Simulation summary

- TiRu$_3$C [Pm$\bar{3}$m]: DFT (PBEsol) formation energy per atom -0.26 eV/atom
- W$_3$MoSi$_8$ [P4/mmm]: PET-OMAD-S (machine-learned potential) formation energy per atom -0.48 eV/atom
- MgInAlTe$_4$ [I$\bar{4}$]: r2SCAN+SOC formation energy per atom -0.67 eV/atom
- Ni4AlGe3 [Im-3m]: PET-OMat-S (machine-learned potential) formation energy per atom -0.20 eV/atom
- cubic Rb$_2$TeI$_6$: PET-MAD-S 1.6 (machine-learned potential) formation energy per atom -1.05 eV/atom
- TaWV$_2$C$_4$ [P3m1]: r2SCAN meta-GGA formation energy per atom -0.21 eV/atom
- TlAlF$_4$ [P4/mmm]: r2SCAN+SOC formation energy per atom -3.22 eV/atom
- PbHg$_4$S$_5$ [Imm2]: DFT (PBEsol) formation energy per atom -0.21 eV/atom
- Ca$_6$SeTe$_3$S$_2$ [C2]: PET-MAD-S 1.6 (machine-learned potential) formation energy per atom -2.14 eV/atom
- Sr$_2$Ca$_4$TeSe$_5$ [C2/m]: HSE06 hybrid DFT formation energy per atom -2.15 eV/atom
- Na$_2$CdI$_4$ [Cmmm]: r2SCAN meta-GGA formation energy per atom -1.29 eV/atom
- LiHfPdAl [F-43m]: PET-MAD-S 1.6+D3(BJ) (machine-learned potential) formation energy per atom -0.60 eV/atom